Computed values

revTPSS run on tetragonal WCrO6 (space group P4/nmm) finished: calculated VBM–CBM gap = 0.00 eV
PBEsol+DMFT run on tetragonal VTa8 (space group I4/mmm), lattice parameters set to VMo8 values finished: calculated VBM–CBM gap = 0.00 eV
DFT-HSE06 run on tetragonal Nb5Ni2 (space group I4/mmm) finished: calculated VBM–CBM gap = 0.00 eV
HSE06+D3 run on Ge2H6O2Te (space group Cmcm) finished: calculated VBM–CBM gap = 3.57 eV